Relaxed structures from a DFT study of Ti(CH3NCH2)(N(CH3)2)3 adsorbed on Si/Ti-terminated Ti5Si3(0001)

They can include metastable forms and reference structures, such as a clean host or a free molecule. Learned potentials proposed many of the starting structures, and made any amorphous part.

A slab (C8H23N4Si36Ti55, net moment 2.3 μB), relaxed in rev-vdW-DF2 with the first 48 atoms held:
126
Lattice="12.894 0 0 -6.447 11.1665 0 0 0 27.5" pbc="T T F"
Si 6.447 0.807 6
Si 2.525 1.458 6
Si 10.369 1.458 6
Ti 0 1.858 6
Ti 4.838 2.793 6
Ti 8.056 2.793 6
Si 0 4.529 6
Si 3.922 5.18 6
Si 8.972 5.18 6
Ti 6.447 5.58 6
Ti -1.609 6.515 6
Ti 1.609 6.515 6
Si 6.447 8.251 6
Si -2.525 8.902 6
Si 2.525 8.902 6
Ti 0 9.303 6
Ti -4.838 10.237 6
Ti 4.838 10.237 6
Ti 4.298 0 7.276
Ti 8.596 0 7.276
Ti -2.149 3.722 7.276
Ti 2.149 3.722 7.276
Ti -4.298 7.444 7.276
Ti 4.298 7.444 7.276
Ti 1.609 0.929 8.552
Ti 11.285 0.929 8.552
Ti 6.447 1.864 8.552
Si 3.922 2.264 8.552
Si 8.972 2.264 8.552
Si 0 2.915 8.552
Ti 4.838 4.651 8.552
Ti 8.056 4.651 8.552
Ti 0 5.586 8.552
Si -2.525 5.987 8.552
Si 2.525 5.987 8.552
Si 6.447 6.637 8.552
Ti -1.609 8.373 8.552
Ti 1.609 8.373 8.552
Ti 6.447 9.308 8.552
Si -3.922 9.709 8.552
Si 3.922 9.709 8.552
Si 0 10.36 8.552
Ti 4.298 0 9.829
Ti 8.596 0 9.829
Ti -2.149 3.722 9.829
Ti 2.149 3.722 9.829
Ti -4.298 7.444 9.829
Ti 4.298 7.444 9.829
Ti 4.864 2.803 11.04
Ti 7.992 2.827 11.046
Ti -4.887 10.282 11.019
Si 6.448 0.769 11.051
Si 2.561 1.494 11.108
Si 10.297 1.503 11.14
Ti -0.012 1.853 11.079
Si 0 4.521 11.069
Si 3.905 5.188 11.131
Si 9.009 5.201 11.146
Ti 6.451 5.569 11.101
Ti 1.606 6.527 11.07
Ti -1.585 6.556 11.091
Si 6.434 8.24 11.132
Si 2.563 8.914 11.091
Ti 0.002 9.256 11.095
Ti 4.856 10.283 11.062
Si -2.571 8.937 11.187
Ti 4.371 0.024 12.51
Ti -2.092 3.77 12.536
Ti 2.109 3.755 12.538
Ti 4.299 7.43 12.545
Ti 8.569 7.446 12.456
Ti 2.097 11.113 12.525
Ti 1.527 0.929 13.423
Ti 11.337 0.904 13.448
Ti 6.417 1.911 13.405
Si 9.069 2.2 13.441
Ti 0 5.656 13.425
Si -3.93 9.751 13.431
Ti 4.988 4.557 13.506
Ti 1.609 8.366 13.462
Si 3.86 2.25 13.565
Si -2.576 6.006 13.627
Si 6.469 6.637 13.643
Si 3.941 9.72 13.635
Si -0.005 2.909 13.726
Ti 8.013 4.566 13.669
Si 2.523 5.992 13.684
Ti 6.471 9.309 13.684
Si -0.006 10.331 13.721
Ti -1.703 8.405 13.773
C 6.478 3.528 15.078
H -0.53 7.514 15.245
H 6.29 2.451 15.399
Ti -4.341 7.802 15.364
N 7.807 3.915 15.454
H 5.669 4.108 15.62
N -2.361 8.56 15.78
N 6.89 9.2 15.751
H -2.758 10.642 15.888
H -4.789 10.95 15.896
C -1.268 7.67 16.141
H 5.365 7.742 16.113
H 8.6 2.13 16.252
H -1.592 6.658 16.422
C -5.597 10.437 16.438
C 8.471 3.201 16.519
C 5.752 8.676 16.54
H 4.928 9.412 16.538
C -2.262 9.862 16.477
H 6.44 11.133 16.522
H 6.62 5.97 16.629
H -1.207 10.164 16.585
H 9.47 3.632 16.682
H -0.611 8.1 16.914
N 8.435 6.955 17.122
H 7.897 3.24 17.462
C 7.278 6.147 17.49
H -2.721 9.816 17.483
H -5.235 10.223 17.466
H 6.053 8.504 17.588
H 7.604 5.168 17.877
H -2.775 7.78 18.119
H 6.693 6.631 18.295
C -3.631 7.126 18.304
H -3.249 6.15 18.665
H -4.22 7.563 19.137

A slab (C8H23N4Si36Ti55, net moment 2.6 μB), relaxed in rev-vdW-DF2 with the first 48 atoms held:
126
Lattice="12.894 0 0 -6.447 11.1665 0 0 0 27.5" pbc="T T F"
Si 6.447 0.807 6
Si 2.525 1.458 6
Si 10.369 1.458 6
Ti 0 1.858 6
Ti 4.838 2.793 6
Ti 8.056 2.793 6
Si 0 4.529 6
Si 3.922 5.18 6
Si 8.972 5.18 6
Ti 6.447 5.58 6
Ti -1.609 6.515 6
Ti 1.609 6.515 6
Si 6.447 8.251 6
Si -2.525 8.902 6
Si 2.525 8.902 6
Ti 0 9.303 6
Ti -4.838 10.237 6
Ti 4.838 10.237 6
Ti 4.298 0 7.276
Ti 8.596 0 7.276
Ti -2.149 3.722 7.276
Ti 2.149 3.722 7.276
Ti -4.298 7.444 7.276
Ti 4.298 7.444 7.276
Ti 1.609 0.929 8.552
Ti 11.285 0.929 8.552
Ti 6.447 1.864 8.552
Si 3.922 2.264 8.552
Si 8.972 2.264 8.552
Si 0 2.915 8.552
Ti 4.838 4.651 8.552
Ti 8.056 4.651 8.552
Ti 0 5.586 8.552
Si -2.525 5.987 8.552
Si 2.525 5.987 8.552
Si 6.447 6.637 8.552
Ti -1.609 8.373 8.552
Ti 1.609 8.373 8.552
Ti 6.447 9.308 8.552
Si -3.922 9.709 8.552
Si 3.922 9.709 8.552
Si 0 10.36 8.552
Ti 4.298 0 9.829
Ti 8.596 0 9.829
Ti -2.149 3.722 9.829
Ti 2.149 3.722 9.829
Ti -4.298 7.444 9.829
Ti 4.298 7.444 9.829
Ti 4.864 2.806 11.041
Ti 8.013 2.808 11.028
Ti 6.45 5.527 11.042
Ti -4.884 10.269 11.047
Si 6.446 0.776 11.102
Si 2.563 1.486 11.106
Si 10.319 1.486 11.117
Ti -0.003 1.846 11.068
Si 0.003 4.509 11.079
Si 3.895 5.186 11.086
Si 9.007 5.188 11.11
Ti -1.583 6.539 11.087
Ti 1.592 6.531 11.091
Si -2.566 8.927 11.12
Si 2.554 8.921 11.09
Ti -0.004 9.27 11.102
Ti 4.864 10.264 11.071
Si 6.444 8.209 11.204
Ti -2.12 3.757 12.528
Ti 2.139 3.76 12.54
Ti -4.253 7.405 12.509
Ti 4.233 7.416 12.527
Ti 2.115 11.13 12.539
Ti -2.109 11.16 12.537
Ti 1.541 0.901 13.428
Ti 11.345 0.897 13.438
Ti 6.46 1.98 13.48
Si 9.018 2.237 13.525
Ti 4.91 4.588 13.455
Ti 0.001 5.593 13.456
Si 6.433 6.617 13.479
Ti -1.649 8.39 13.546
Ti 1.615 8.372 13.473
Si -3.967 9.726 13.521
Si 3.889 2.246 13.583
Ti 8.005 4.609 13.567
Si 3.96 9.719 13.621
Si 0.003 2.892 13.686
Si -2.495 5.987 13.691
Si 2.494 5.992 13.737
Si -0.002 10.329 13.735
Ti 6.472 9.166 13.831
C 6.46 3.847 15.062
H 5.485 4.312 15.415
H 6.436 2.819 15.524
N 7.61 4.576 15.599
H -2.979 8.992 15.636
H -1.571 7.841 15.819
H 4.719 7.526 15.943
N 6.572 8.594 15.907
Ti 7.734 6.717 16.021
H 8.401 2.715 16.251
C -2.498 8.262 16.308
H 9.493 4.089 16.443
H 4.589 9.248 16.371
H -4.696 9.899 16.399
C 8.441 3.784 16.522
C 5.222 8.349 16.472
N -3.394 7.196 16.689
C 7.181 9.662 16.735
H 6.582 10.591 16.665
H 5.291 5.296 17.012
H -1.842 5.819 17.134
H -2.128 8.822 17.189
H 5.298 8.1 17.544
H 8.1 3.905 17.566
C -2.688 6.334 17.635
N 6.986 6.328 17.768
H 7.212 9.366 17.8
C 5.814 5.489 17.958
H 9.545 5.579 18.07
H 6.074 4.51 18.41
H -2.263 6.937 18.461
H 5.085 5.977 18.632
H 8.27 7.561 18.905
C 7.407 6.899 19.036
H 6.589 7.484 19.502
H 7.679 6.103 19.76

A slab (C8H23N4Si36Ti55, net moment 1.1 μB), relaxed in rev-vdW-DF2 with the first 48 atoms held:
126
Lattice="12.894 0 0 -6.447 11.1665 0 0 0 27.5" pbc="T T F"
Si 6.447 0.807 6
Si 2.525 1.458 6
Si 10.369 1.458 6
Ti 0 1.858 6
Ti 4.838 2.793 6
Ti 8.056 2.793 6
Si 0 4.529 6
Si 3.922 5.18 6
Si 8.972 5.18 6
Ti 6.447 5.58 6
Ti -1.609 6.515 6
Ti 1.609 6.515 6
Si 6.447 8.251 6
Si -2.525 8.902 6
Si 2.525 8.902 6
Ti 0 9.303 6
Ti -4.838 10.237 6
Ti 4.838 10.237 6
Ti 4.298 0 7.276
Ti 8.596 0 7.276
Ti -2.149 3.722 7.276
Ti 2.149 3.722 7.276
Ti -4.298 7.444 7.276
Ti 4.298 7.444 7.276
Ti 1.609 0.929 8.552
Ti 11.285 0.929 8.552
Ti 6.447 1.864 8.552
Si 3.922 2.264 8.552
Si 8.972 2.264 8.552
Si 0 2.915 8.552
Ti 4.838 4.651 8.552
Ti 8.056 4.651 8.552
Ti 0 5.586 8.552
Si -2.525 5.987 8.552
Si 2.525 5.987 8.552
Si 6.447 6.637 8.552
Ti -1.609 8.373 8.552
Ti 1.609 8.373 8.552
Ti 6.447 9.308 8.552
Si -3.922 9.709 8.552
Si 3.922 9.709 8.552
Si 0 10.36 8.552
Ti 4.298 0 9.829
Ti 8.596 0 9.829
Ti -2.149 3.722 9.829
Ti 2.149 3.722 9.829
Ti -4.298 7.444 9.829
Ti 4.298 7.444 9.829
Si 6.443 0.774 11.045
Ti 4.907 2.83 11.042
Ti 8.031 2.805 11.039
Ti 4.891 10.282 10.992
Si 2.599 1.506 11.132
Si 10.337 1.493 11.118
Ti 0.017 1.852 11.066
Si 0.001 4.519 11.076
Si 3.888 5.196 11.131
Si 8.991 5.191 11.132
Ti 6.447 5.567 11.1
Ti -1.602 6.528 11.073
Ti 1.585 6.554 11.097
Si 6.463 8.238 11.132
Si -2.561 8.915 11.092
Ti -0.001 9.26 11.098
Ti -4.853 10.286 11.063
Si 2.57 8.936 11.204
Ti 4.335 7.422 12.445
Ti 8.506 0.038 12.505
Ti -2.117 3.761 12.538
Ti 2.103 3.777 12.543
Ti -2.094 11.116 12.531
Ti -4.293 7.44 12.55
Si 3.889 9.723 13.337
Ti 6.481 1.912 13.405
Si 3.845 2.212 13.446
Ti -0.002 5.656 13.428
Ti 1.601 0.931 13.451
Ti 11.347 0.892 13.452
Ti 7.907 4.557 13.505
Ti -1.597 8.36 13.457
Si 9.041 2.252 13.568
Ti 6.402 9.354 13.628
Si -3.942 9.72 13.643
Si -0.003 2.906 13.693
Ti 4.894 4.585 13.666
Si -2.522 5.996 13.693
Si 2.566 6.014 13.656
Si 6.443 6.651 13.652
Si 0.005 10.332 13.74
Ti 1.699 8.409 13.803
H 6.398 11.163 14.475
C 6.416 3.533 15.079
H 0.566 7.568 15.329
Ti 4.36 7.824 15.308
H 6.591 2.453 15.401
N 5.093 3.936 15.453
H 11.297 0.074 15.615
H 7.233 4.102 15.619
C 5.852 10.759 15.566
N 5.881 9.348 15.721
N 2.425 8.593 15.793
H 2.966 10.639 15.874
H 0.093 0.119 16.246
C 1.311 7.752 16.205
H 4.291 2.169 16.282
C 4.416 3.247 16.524
H 6.455 5.979 16.503
H 1.61 6.745 16.529
H 7.31 7.954 16.453
C 2.432 9.899 16.484
H -5.088 9.642 16.598
H 1.406 10.282 16.61
H 3.415 3.682 16.662
C 6.943 8.959 16.68
N 4.638 6.932 17.032
H 0.68 8.237 16.966
C 5.82 6.157 17.381
H 4.975 3.31 17.475
H 2.912 9.828 17.479
H 6.556 8.984 17.714
H 5.533 5.178 17.801
H 2.964 7.735 18.066
H 6.417 6.673 18.159
C 3.849 7.117 18.239
H 3.513 6.141 18.647
H 4.452 7.601 19.035

A slab (C8H23N4Si36Ti55, net moment 2.7 μB), relaxed in rev-vdW-DF2 with the first 48 atoms held:
126
Lattice="12.894 0 0 -6.447 11.1665 0 0 0 27.5" pbc="T T F"
Si 6.447 0.807 6
Si 2.525 1.458 6
Si 10.369 1.458 6
Ti 0 1.858 6
Ti 4.838 2.793 6
Ti 8.056 2.793 6
Si 0 4.529 6
Si 3.922 5.18 6
Si 8.972 5.18 6
Ti 6.447 5.58 6
Ti -1.609 6.515 6
Ti 1.609 6.515 6
Si 6.447 8.251 6
Si -2.525 8.902 6
Si 2.525 8.902 6
Ti 0 9.303 6
Ti -4.838 10.237 6
Ti 4.838 10.237 6
Ti 4.298 0 7.276
Ti 8.596 0 7.276
Ti -2.149 3.722 7.276
Ti 2.149 3.722 7.276
Ti -4.298 7.444 7.276
Ti 4.298 7.444 7.276
Ti 1.609 0.929 8.552
Ti 11.285 0.929 8.552
Ti 6.447 1.864 8.552
Si 3.922 2.264 8.552
Si 8.972 2.264 8.552
Si 0 2.915 8.552
Ti 4.838 4.651 8.552
Ti 8.056 4.651 8.552
Ti 0 5.586 8.552
Si -2.525 5.987 8.552
Si 2.525 5.987 8.552
Si 6.447 6.637 8.552
Ti -1.609 8.373 8.552
Ti 1.609 8.373 8.552
Ti 6.447 9.308 8.552
Si -3.922 9.709 8.552
Si 3.922 9.709 8.552
Si 0 10.36 8.552
Ti 4.298 0 9.829
Ti 8.596 0 9.829
Ti -2.149 3.722 9.829
Ti 2.149 3.722 9.829
Ti -4.298 7.444 9.829
Ti 4.298 7.444 9.829
Ti -4.877 10.255 11.035
Ti 4.859 10.251 11.041
Si 6.449 0.783 11.075
Si 2.559 1.466 11.127
Si 10.332 1.467 11.102
Ti -0.001 1.804 11.057
Ti 4.865 2.817 11.082
Ti 8.025 2.815 11.075
Si 3.88 5.205 11.1
Si 8.999 5.201 11.082
Ti 6.442 5.554 11.092
Ti -1.58 6.541 11.077
Ti 1.571 6.542 11.054
Si 6.447 8.226 11.094
Si -2.571 8.93 11.115
Si 2.565 8.925 11.106
Ti -0.001 9.286 11.069
Si 0.002 4.489 11.211
Ti 4.333 0.031 12.534
Ti 8.578 0.018 12.535
Ti 2.206 3.685 12.53
Ti 10.673 3.713 12.521
Ti 4.349 7.437 12.534
Ti 8.568 7.417 12.534
Ti -1.55 8.338 13.441
Ti 1.543 8.319 13.428
Ti 11.361 0.854 13.475
Ti 6.455 1.838 13.46
Si -0.028 2.913 13.465
Ti 8.068 4.649 13.464
Ti 4.85 4.653 13.462
Ti 6.464 9.42 13.467
Si -3.878 9.692 13.534
Ti 1.546 0.9 13.629
Si -2.491 5.997 13.627
Si 2.533 5.983 13.553
Si 3.887 9.682 13.579
Si 3.979 2.272 13.685
Si 8.936 2.263 13.672
Si 6.457 6.608 13.728
Si 0.007 10.319 13.696
Ti 0.029 5.469 13.872
C -0.016 0.045 15.08
H 11.884 0.459 15.443
H 6.461 10.172 15.519
N 1.079 0.845 15.64
H 10.265 3.404 15.935
N 0.175 5.189 15.963
Ti 0.456 2.898 16.107
H 3.423 3.118 16.116
H 2.274 5.554 16.198
H -1.942 5.24 16.29
H -4.375 10.239 16.273
H 2.983 0.571 16.523
H 1.235 6.973 16.477
C 1.978 0.133 16.565
C 1.314 5.876 16.616
H 9.75 1.866 16.651
C -1.016 5.605 16.741
C 10.374 2.766 16.82
H -1.079 6.709 16.777
N -1.132 2.395 17.037
C 3.217 3.197 17.195
N 1.797 3.091 17.469
H 3.622 4.166 17.549
H 1.617 0.179 17.609
H 3.788 2.396 17.707
H 9.964 3.298 17.703
H 1.311 5.678 17.704
H 11.306 0.458 17.768
H -0.951 5.236 17.784
C 11.854 1.372 18.07
H 0 1.09 18.275
C 1.534 3.205 18.892
H 11.403 1.73 19.016
H 0.458 3.264 19.099
H 2.008 4.117 19.302
H 1.956 2.345 19.451
